Rb2H2Se in C2/c by r2SCAN meta-GGA => heat of formation -0.77 eV atom⁻¹
Ta2VCN2 in Ama2 by r2SCAN-L => heat of formation -0.89 eV atom⁻¹
AlInCaGe2 in P3m1 by HSE06 hybrid DFT => heat of formation -0.33 eV atom⁻¹
Ga3Al5 in Cmmm by PET-OMAD-S (machine-learned potential) => heat of formation 0.02 eV atom⁻¹
Zn3Cd2SSe4 in R3m by DFT-LDA (remark: doubtful: it includes the strain energy of another functional's geometry) => heat of formation -0.61 eV atom⁻¹
Nb3TaC2As2 in P3m1 by PET-OMat-S (machine-learned potential) => heat of formation -0.63 eV atom⁻¹
wurtzite-stannite Ag2ZnSiS4 by GGA-PBEsol => heat of formation -0.51 eV atom⁻¹
SrLiN in P42/mmc by r2SCAN+rVV10 => heat of formation -0.67 eV atom⁻¹
Al2MgPt9 in P-3m1 by SCAN+rVV10 => heat of formation -0.83 eV atom⁻¹
RhAsSe in P213 by MS-B86bl => heat of formation -0.59 eV atom⁻¹
Sr4Ir4TlCdSi2 in I4mm by GGA-PBEsol => heat of formation -0.44 eV atom⁻¹
FeMn2 in C2/c by vdW-DF-cx (remark: doubtful: it includes the strain energy of another functional's geometry) => heat of formation -0.07 eV atom⁻¹
Ti3MoCo2 in Fmm2 by r2SCAN meta-GGA => heat of formation -0.15 eV atom⁻¹
PbSn8Si in I-4 by r2SCAN+SOC => heat of formation 0.07 eV atom⁻¹
Y2PtSi in Amm2 by r2SCAN meta-GGA => heat of formation -1.14 eV atom⁻¹
Pb2Mg2SSe3 in P3m1 by SCAN => heat of formation -0.90 eV atom⁻¹
CaO2 in Cmcm by r2SCAN meta-GGA => heat of formation -2.09 eV atom⁻¹ [measured: CaO2 (tetragonal, I4/mmm): formation enthalpy = -659 kJ/mol, or -2.28 eV/atom]
MgPb2ZnTe4 in R3m by DFT-LDA => heat of formation -0.32 eV atom⁻¹
Cd3MgSe3S in R3m by WC => heat of formation -0.76 eV atom⁻¹
Cu4NbIn in F-43m by GGA-PBEsol => heat of formation 0.09 eV atom⁻¹
YHfB4 in P6/mmm, 1 + 1 superlattice by r2SCAN meta-GGA => heat of formation -0.87 eV atom⁻¹
ZrHf2S2Se4 in P3m1 by r2SCAN+D3(BJ) => heat of formation -1.67 eV atom⁻¹
Pd2LaMgGe in I-4m2 by rev-vdW-DF2 => heat of formation -0.67 eV atom⁻¹
Mg2BeHgS4 in R3m by PET-OMat-S (machine-learned potential) => heat of formation -0.91 eV atom⁻¹